PtSeS (space group C2/m) | r²SCAN and r²SCAN+rVV10 | clamped-ion dielectric permittivity ε(∞): 13.0 | ionic dielectric constant: 0.80 | index of refraction: 3.61 | birefringence δ: 1.104 | sub-bandgap reflectance: 0.320 | electronic polarizability volume: 12.2 Å³ per formula unit
CuMgGeO$_{4}$ (space group Imma) | DFT (r2SCAN) | calculated minimum direct band gap: 1.37 eV
MgIn$_{4}$SnS$_{8}$ (space group R3m), at 300 K | DFT (r2SCAN) (remark: metallic, and in good metals electrons carry most of the heat; the lattice part leaves out scattering by electrons, so may be too high) | κ$_{L}$ ∥ a (within one 100 nm grain): 1.4 W m-1 K-1 | κ$_{L}$ ∥ b (within one 100 nm grain): 1.4 W m-1 K-1 | lattice thermal conductivity κ$_{L}$ of an individual 100 nm crystallite along the c axis: 1.5 W m-1 K-1
VS$_{3}$ (space group P2$_{1}$/m) | r²SCAN+rVV10 and PBEsol+U | static k value: 12.3
Sr$_{2}$MgIrO$_{6}$ (space group I4/m) | hybrid DFT (HSE06) | clamped-ion dielectric permittivity ε(∞): 5.20 | index of refraction: 2.28 | birefringence δ: 0.035 | sub-bandgap reflectance: 0.152 | electronic polarizability volume: 17.0 Å³ per formula unit
ScAg3 (space group Pmmn) | DFT (r2SCAN) | ω$_{p}$ (E ∥ a): 4.7 eV | ω$_{p}$ (E ∥ b): 5.1 eV | ω$_{p}$ (E ∥ c): 3.7 eV
SrSnGeO5 (space group C2/c), at 300 K | DFT (r2SCAN) | frequency at 50% cumulative lattice thermal conductivity: 59 cm^-1 | frequency at 90% cumulative lattice thermal conductivity: 215 cm^-1
cubic InP (space group F$\bar{4}$3m) | HSE06+SOC | 900 K intrinsic carrier concentration: 3.1e+15 per cm³